Computed values

formula  space group  theory  theoretical density [g/cm3]  decomposition energy ΔEd (compound minus competing phases) [meV/atom]  electronic density of states at the Fermi level N(EF) [per eV per atom]
BiNi3O6  Pbcm  r2SCAN+U+rVV10  7.78  66  0.31